Computed values

HfTaAl4 (F-43m, #216) by LDA => electronic DOS in a window of about ±0.4 eV centered on the Fermi energy 0.459 states/eV per atom
Ti6CN2 (P42/mnm, #136) by r2SCAN => electronic DOS in a window of about ±0.4 eV centered on the Fermi energy 0.504 states/eV per atom
Sr10Si10O (C2/m, #12), neutral interstitial N, 42-atom cell by r2SCAN => electronic DOS in a window of about ±0.4 eV centered on the Fermi energy 0.225 states/eV per atom
Ag9Ge2O8I (C2/m, #12), Cl on the O site (site 3 of 3), 1 in 16 by MS-B86bl => electronic DOS in a window of about ±0.4 eV centered on the Fermi energy 0.063 states/eV per atom